Computed values

When strontium carbonate (R32, rhombohedral) is calculated with HSE, the computed energy band gap is 6.38 eV.